Computed values

1. Cs2Cu2TiSe4 (P42/mcm, tetragonal), under an applied pressure of 1.5 GPa: PBEsol (remark: doubtful) hole conductivity effective mass (directional harmonic mean) 1.096 m_e
2. Sr2AlNbO6 (P4/mmm), on the lattice of Sr2ScNbO6: PBE (remark: doubtful) hole conductivity effective mass (directional harmonic mean) 1.312 m_e
3. SnWO5 (Pmn21, orthorhombic): TPSS hole conductivity effective mass (directional harmonic mean) 2.389 m_e
4. InGa2Al2As5 (Cm, monoclinic), +2% (001) biaxial strain, out-of-plane dimension fixed: r2SCAN+D3(BJ) hole conductivity effective mass (directional harmonic mean) 0.156 m_e
5. Ge3Si3N8 (Pm, monoclinic): revPBE hole conductivity effective mass (directional harmonic mean) 1.259 m_e
6. AgMgHBr2 (P2/m, monoclinic): PBEsol (remark: doubtful) hole conductivity effective mass (directional harmonic mean) 0.856 m_e
7. WMoSSe3 (P3m1), +3% biaxial strain in the (0001) plane, other dimensions held: vdW-DF-C09 (remark: doubtful: the gap is so narrow that the bands may be inverted) hole conductivity effective mass (directional harmonic mean) 0.740 m_e
8. W2MoO9 (Cmmm, orthorhombic), -2.25% (001) biaxial strain, out-of-plane dimension fixed: PBEsol (remark: doubtful: the gap is so narrow that the bands may be inverted) hole conductivity effective mass (directional harmonic mean) 1.835 m_e
9. SrAl2HfO6 (R32, rhombohedral): PBEsol (remark: doubtful) hole conductivity effective mass (directional harmonic mean) 1.028 m_e
10. LiCa2LaTi4O12 (I4/mmm, tetragonal), under an applied pressure of 8 GPa: LDA (remark: doubtful) hole conductivity effective mass (directional harmonic mean) 1.962 m_e
11. AgYS2 (R-3m, rhombohedral): RPBE (remark: doubtful) hole conductivity effective mass (directional harmonic mean) 0.630 m_e
12. BiAlO3 (R3m, rhombohedral), uniaxial strain ∥ [11-20]: +1.5%: PW91 hole conductivity effective mass (directional harmonic mean) 1.415 m_e, strain energy 1.126 meV atom⁻¹, uniaxial stress σ (positive in tension) 2.295 GPa
13. Na3LiAl4O8 (C2, monoclinic): PBEsol hole conductivity effective mass (directional harmonic mean) 2.489 m_e
14. B1 calcium monotelluride: PBE hole conductivity effective mass (directional harmonic mean) 0.326 m_e
15. Rb2PtC2 (P-3m1, trigonal): PW91 (remark: doubtful) hole conductivity effective mass (directional harmonic mean) 0.438 m_e
16. SrLaInO4 (I4mm, tetragonal): PBE hole conductivity effective mass (directional harmonic mean) 0.816 m_e
17. MgCd2HgSe4 (Amm2, orthorhombic): PBE hole conductivity effective mass (directional harmonic mean) 0.132 m_e, Voigt–Reuss–Hill shear modulus 14.79 GPa, Young's modulus (Voigt–Reuss–Hill average) 39.93 GPa
18. SrTaSbO6 (F-43m, cubic): PBEsol (remark: doubtful) hole conductivity effective mass (directional harmonic mean) 1.408 m_e
19. alpha-PbO2-type titanium(IV) oxide: SCAN hole conductivity effective mass (directional harmonic mean) 1.535 m_e; vs experimental value: TiO2 (anatase, I41/amd): hole mass 0.8 m_e
20. W3MoSe8 (Pmm2, orthorhombic), ε = +3.6% along [010], all other strain components zero: PBE hole conductivity effective mass (directional harmonic mean) 0.970 m_e
21. YGa2AlN4 (I-4m2, tetragonal): PBE hole conductivity effective mass (directional harmonic mean) 0.229 m_e
22. Ta3NbO10 (Pmm2, orthorhombic): PBE hole conductivity effective mass (directional harmonic mean) 1.913 m_e
23. lead zirconate titanate 50/50 (Pmm2, orthorhombic): r²SCAN (remark: doubtful: the cell's symmetry or starting geometry may have kept it from a lower structure) hole conductivity effective mass (directional harmonic mean) 0.544 m_e
24. Na2CoSnO4 (C2/m, monoclinic), +2% equibiaxial strain in (001): r2SCAN+rVV10 (remark: doubtful) hole conductivity effective mass (directional harmonic mean) 7.836 m_e